First-principles data

Calculations on monoclinic FeMoO(PO4) in C2/c with r2SCAN meta-GGA yield a calculated density of 4.62 g/cc, a formation energy with respect to competing phases of 79 meV atom⁻¹ and a cohesive energy per atom of 5.44 eV per atom.

With r2SCAN meta-GGA, we obtain for Mg2ZnAs2 in P3m1 a formation energy from the elements of -0.60 eV per atom.